Simulation summary

[r2SCAN+rVV10] a-WO₃, reaction W-O + H2O → W-OH + H-O of one molecule with one W-O bond, at one typical 1.94 Å bond of the attacked WO6 unit, leaving O shared by 2 W with a bond angle of 121°, product-state values (remark: a learned potential made the glass; other bonds change too; its cells are open ones, with large voids): W···O separation of the attacked centre and the leaving atom = 4.04 Å, internuclear distance r between the attacked tungsten and the oxygen of the attacking molecule = 1.82 Å, distance between the attacking molecule's oxygen and the transferring hydrogen = 2.88 Å, distance between the leaving-group oxygen and the transferring hydrogen = 1.03 Å